Computed values

ωB97M-V//ωB97X-D3(BJ) run on gas-phase dissociative electron attachment e⁻ + C2H3F → CHF=CH⁻ + H, parent molecule: fluoroethylene (remark: not checked against measurements) finished: thermochemical threshold at 0 K = 3.34 eV